First-principles data

With hybrid DFT (HSE06), we obtain for Ti5TaRu6 in Immm (remark: doubtful: the average over energy may be far from the value at the Fermi level itself, and can even change the other way) a density of electronic states g(E) within roughly 0.4 eV on either side of the Fermi level of 0.225 states/eV per atom.
With DFT-PBEsol, we obtain for neutral antisite arsenic on the copper sublattice in PdCuAsO in P4/nmm (supercell size: 32 atoms) a density of electronic states g(E) within roughly 0.4 eV on either side of the Fermi level of 0.566 states/eV per atom.
With MS-PBEl, we obtain for NiAg2Cu2Al5 in Cm a density of electronic states g(E) within roughly 0.4 eV on either side of the Fermi level of 0.240 states/eV per atom.
Calculations on Ti2MoGa2 in P4/mbm with TM yield a density of electronic states g(E) within roughly 0.4 eV on either side of the Fermi level of 0.690 states/eV per atom.
With r2SCAN+rVV10, we obtain for the neutral platinum self-interstitial in ZrPt5As in P4/mmm (supercell size: 28 atoms) a density of electronic states g(E) within roughly 0.4 eV on either side of the Fermi level of 0.388 states/eV per atom.
Calculations on As substituting for Al (11-fold site) in delta-Pd2Al3 in P-3m1 (1 in 27) with DFT-PBEsol yield a density of electronic states g(E) within roughly 0.4 eV on either side of the Fermi level of 0.251 states/eV per atom.
With rMS-RPBEl, we obtain for a neutral bismuth vacancy in Cs2Lu2Bi2S in I4/mmm (supercell size: 35 atoms) a density of electronic states g(E) within roughly 0.4 eV on either side of the Fermi level of 0.178 states/eV per atom.
Calculations on neutral oxygen at an interstitial site in VPt4Ni3 in I4/mmm (supercell size: 32 atoms) with DFT-PBEsol yield a density of electronic states g(E) within roughly 0.4 eV on either side of the Fermi level of 1.231 states/eV per atom, a spin polarization ratio near the Fermi energy of -12.48 %, a total magnetic moment per cell of 3.506 μ_B and a largest local magnetic moment (spin contribution) of 0.374 μ_B.
Calculations on aluminum-site indium in MoCuAl2 in P4/mmm (with 6.25% indium) with DFT (LDA) yield a density of electronic states g(E) within roughly 0.4 eV on either side of the Fermi level of 0.576 states/eV per atom and a largest local magnetic moment (spin contribution) of 0.000 μ_B.
With HISS, we obtain for Ca2MgCu3Sn4 in C222 a density of electronic states g(E) within roughly 0.4 eV on either side of the Fermi level of 0.300 states/eV per atom.
With HISS, we obtain for P substituting for N (site 2 of 5) in Zr3Ti5N8 in F222 (1 in 16) a density of electronic states g(E) within roughly 0.4 eV on either side of the Fermi level of 0.310 states/eV per atom.
With DFT (r2SCAN), we obtain for chlorine-site sulfur in Cu2OCl2 in Fddd (with 12.5% sulfur) a density of electronic states g(E) within roughly 0.4 eV on either side of the Fermi level of 0.583 states/eV per atom.
With DFT-PBEsol, we obtain for HfZr2N in Immm a density of electronic states g(E) within roughly 0.4 eV on either side of the Fermi level of 0.595 states/eV per atom.
Calculations on Sn substituting for Al in Zr2V3Al in R-3m (1 in 4) with GAM yield a density of electronic states g(E) within roughly 0.4 eV on either side of the Fermi level of 1.632 states/eV per atom.
Calculations on LaMnRhGe2 in I-4m2 with DFT (r2SCAN) yield a density of electronic states g(E) within roughly 0.4 eV on either side of the Fermi level of 0.509 states/eV per atom and a largest local magnetic moment (spin contribution) of 3.761 μ_B.
Calculations on a neutral Nb-on-In antisite in NbIn in I4/mmm (24-atom cell) with hybrid DFT (HSE06) yield a density of electronic states g(E) within roughly 0.4 eV on either side of the Fermi level of 0.502 states/eV per atom.